Ta-Mn-Al compound Ta6MnAl6 (R-3m)
functional: DFT (r2SCAN)
DOS at the Fermi level (SOC included): 0.37 per eV per atom
E_coh with spin-orbit coupling: 5.71 eV per atom

Ta-Rh-Au compound Ta2RhAu (P4/mmm)
functional: DFT (r2SCAN)
DOS at the Fermi level (SOC included): 0.82 per eV per atom

RbAuTe (rubidium gold telluride) (P6_3/mmc)
functional: r2SCAN+rVV10
DOS at the Fermi level (SOC included): 0.018 per eV per atom

Ba-Au-Al-Sn compound BaAu2AlSn (P4/nmm)
functional: DFT (r2SCAN)
DOS at the Fermi level (SOC included): 0.49 per eV per atom

Ca2Ir3As4 (calcium iridium arsenide) (Fmmm)
functional: DFT (r2SCAN)
DOS at the Fermi level (SOC included): 0.54 per eV per atom

Ni-Ir compound Ni3Ir (Cmmm)
functional: DFT (r2SCAN)
DOS at the Fermi level (SOC included): 1.02 per eV per atom
E_coh with spin-orbit coupling: 5.02 eV per atom

Sr-Ca-Ag-Bi compound SrCaAg2Bi2 (P-3m1)
functional: r2SCAN+rVV10
DOS at the Fermi level (SOC included): 0.05 per eV per atom

AsGe2La6Te3 (C2/m)
functional: r2SCAN+rVV10
DOS at the Fermi level (SOC included): 0.24 per eV per atom

Hf-Ti-Rh compound HfTiRh (P4/mmm)
functional: DFT (r2SCAN)
DOS at the Fermi level (SOC included): 0.60 per eV per atom
E_coh with spin-orbit coupling: 5.94 eV per atom

AsSTh (P4/nmm)
functional: DFT (r2SCAN)
DOS at the Fermi level (SOC included): 0.34 per eV per atom

Ta2NiGe (tantalum nickel germanide) (P2_1/m)
functional: DFT (r2SCAN)
DOS at the Fermi level (SOC included): 0.70 per eV per atom

Tb3Os4Ge13 (terbium osmium germanide) (Pm-3n)
functional: DFT (r2SCAN)
DOS at the Fermi level (SOC included): 0.38 per eV per atom

As2InTe3Y6 (C2/m)
functional: r2SCAN+rVV10
DOS at the Fermi level (SOC included): 0.31 per eV per atom

PaFeNiH6 (P-6m2)
functional: DFT (r2SCAN)
DOS at the Fermi level (SOC included): 0.32 per eV per atom

HgBiAs (Cmcm)
functional: r2SCAN+rVV10
DOS at the Fermi level (SOC included): 0.36 per eV per atom

Hf2ZrS (hafnium zirconium sulfide) (Cmcm)
functional: DFT (r2SCAN)
DOS at the Fermi level (SOC included): 0.47 per eV per atom
E_coh with spin-orbit coupling: 5.98 eV per atom